According to r²SCAN, α-quartz SiO2 (P3221, #154) has an electronic permittivity of 2.42. Experimentally, SiO2 (P3221) has an electronic permittivity of 2.4 (α-quartz).